krypton–niobium neutral-atom pair in isolation, lowest state found, classical two-body scattering using the repulsive portion of V(R), COM collision energy; scalar-relativistic ωB97M-V (remark: not checked against measurements); cross section for momentum transfer at an energy of 100 eV: 4.99 Å²; cross section for momentum transfer at an energy of 300 eV: 3.06 Å²; cross section for momentum transfer at an energy of 1000 eV: 1.59 Å²; cross section for momentum transfer at an energy of 3000 eV: 0.834 Å²
antimony–bismuth neutral-atom pair in isolation, lowest state found, classical two-body scattering using the repulsive portion of V(R), COM collision energy; scalar-relativistic r2SCAN (remark: not checked against measurements); cross section for momentum transfer at an energy of 100 eV: 6.11 Å²; cross section for momentum transfer at an energy of 300 eV: 4.03 Å²; cross section for momentum transfer at an energy of 1000 eV: 2.35 Å²; cross section for momentum transfer at an energy of 3000 eV: 1.31 Å²